Ta3Nb4Co6 [R-3m], +1.5% biaxial strain in the (0001) plane
functional: r²SCAN
lattice constant a: 5.030 Å
lattice constant c: 25.50 Å
density: 11.31 g/cm³
mean distance to the nearest neighbour: 2.531 Å
shortest distance from Co to its first shell of neighbours: 2.449 Å
longest distance from Co to its first shell of neighbours: 3.027 Å